Simulation summary

crystal	space group	system	functional	remark	surface formation energy [J m-2]
orthorhombic Hf3 Pt2 Sc1(010) surface	Pmc2₁, #26	8.1 Å film	BLYP	doubtful: it includes the strain energy of another functional's geometry	1.41
WMo2O6	P42/mnm	(100) surface, 7.4 Å film	HSE06 hybrid DFT	doubtful: it includes the strain energy of another functional's geometry	1.38
BaO6Br2	C2/c	(110) surface, 12.3 Å film	optPBE-vdW	doubtful: it includes the strain energy of another functional's geometry	0.39
BaTlAs	P3m1	(11-20) surface, 6.9 Å film	r2SCAN+D4	-	0.54
orthorhombic Mo6 Ti1(001) surface	Fmmm, #69	15.4 Å film	r2SCAN meta-GGA	-	3.05
rhombohedral Mn7 Nb6(101̄1) surface	R3̄m, #166	8.2 Å film	r2SCAN meta-GGA	doubtful	1.88
hexagonal In1 Pd3(0001) surface	P6₃/mmc, #194	15.9 Å film	DFT-LDA	doubtful: it includes the strain energy of another functional's geometry	1.68
cubic Ag1 Bi1 Mg1(110) surface	F4̄3m, #216	7.0 Å film	r2SCAN+SOC	doubtful: it includes the strain energy of another functional's geometry	0.55